Calculated properties

formula, space group, method, result
strontium lanthanum telluride (SrLa6Te8), Fm-3m, r2SCAN+rVV10, ⟨V_Bader⟩(Sr) 19.9 Å³; ⟨V_Bader⟩(La) 24.5 Å³; ⟨V_Bader⟩(Te) 46.2 Å³
C2H5N4O3PZn, C2/c, r2SCAN+rVV10, ⟨V_Bader⟩(Zn) 10.8 Å³; ⟨V_Bader⟩(C) 5.5 Å³; ⟨V_Bader⟩(P) 3.7 Å³; ⟨V_Bader⟩(O) 16.8 Å³; ⟨V_Bader⟩(N) 17.4 Å³; ⟨V_Bader⟩(H) 4.5 Å³
barium cadmium platinum oxide (Ba3CdPtO6), R-3c, r2SCAN, ⟨V_Bader⟩(Ba) 22.9 Å³; ⟨V_Bader⟩(Cd) 16.3 Å³; ⟨V_Bader⟩(Pt) 12.2 Å³; ⟨V_Bader⟩(O) 13.3 Å³
La2Pt2In intermetallic, P4/mbm, r2SCAN, ⟨V_Bader⟩(La) 21.2 Å³; ⟨V_Bader⟩(Pt) 27.0 Å³; ⟨V_Bader⟩(In) 27.5 Å³
AlSe, P63mc, r2SCAN+rVV10, ⟨V_Bader⟩(Al) 9.5 Å³; ⟨V_Bader⟩(Se) 37.2 Å³
potassium lanthanum yttrium selenide (K3La2YSe6), C2/m, r2SCAN+rVV10, ⟨V_Bader⟩(K) 21.6 Å³; ⟨V_Bader⟩(La) 22.2 Å³; ⟨V_Bader⟩(Y) 15.6 Å³; ⟨V_Bader⟩(Se) 40.6 Å³
magnesium palladium silicide (MgPd6Si4), P-6m2, r2SCAN, ⟨V_Bader⟩(Mg) 6.3 Å³; ⟨V_Bader⟩(Pd) 17.6 Å³; ⟨V_Bader⟩(Si) 13.1 Å³
silver uranium chloride (Ag3UCl8), C222, r2SCAN+U, ⟨V_Bader⟩(Ag) 22.2 Å³; ⟨V_Bader⟩(U) 17.5 Å³; ⟨V_Bader⟩(Cl) 31.7 Å³